Simulation summary

DFT-r2SCAN gives Ca2CuAlSi2 (No. 187) a net moment of 0.0 μB/atom.

DFT-r2SCAN gives BaHg2O2 (C2/m) a net moment of 0.0 μB/atom.

r²SCAN+rVV10 predicts that NaTl3Th2Te6 (No. 12) has a net moment of 0.0 μB/atom.

r²SCAN+rVV10 predicts that PbZrBr2 (No. 164) has a net moment of 0.0 μB/atom.

r²SCAN+rVV10 predicts that Ra2SrCl6 (I4/mmm) has a net moment of 0.0 μB/atom.

r²SCAN+rVV10 predicts that BaPtS2 (No. 127) has a net moment of 0.0 μB/atom.

DFT-r2SCAN predicts that Ru3B4 (P63/mmc) has a net moment of 0.0 μB/atom.

DFT-r2SCAN predicts that IrCuGaAl (No. 67) has a net moment of 0.0 μB/atom.